Simulation summary

Within HSE06 on r²SCAN+rVV10 geometries, a free-standing (100) slab of antipolar orthorhombic (Pbca) ZrO$_2$ with 6 cation layers (Miller indices referred to a 10.1 × 5.3 × 5.1 Å cell, under -3% biaxial strain, clean surfaces) (remark: not checked against measurements) is found to have a surface energy (mean of both faces, relative to the equally strained crystal) of 1.8 J/m2, an energy relative to the bulk monoclinic (P21/c) phase without strain of 595.8 meV per cation, an energy of the equally strained crystal that it was cut from relative to the bulk monoclinic (P21/c) phase without strain of 129.1 meV per cation and a magnitude of the difference between its faces' vacuum levels of 0.01 eV.

Within r²SCAN on r²SCAN+rVV10 geometries, a free-standing (011) film of 8 cation layers cut from polar orthorhombic (Pca21) HfO2 (polar axis c, at -3% biaxial strain, with 1 × (OH⁻ added on the positive face and H⁺ added on the negative face) per 35 Å² cell) (remark: not checked against measurements; it may have no barrier to the lower form; only metastable) is found to have a surface energy (mean of both faces, relative to the equally strained crystal and free H2O at 0 K) of 1.2 J/m2, an energy relative to the bulk monoclinic (P21/c) phase without strain and free H2O at 0 K of 478.3 meV per cation and an energy change from the bare film (per pair of charges put on the faces, taking up H2O, negative if favorable) of -4.463 eV.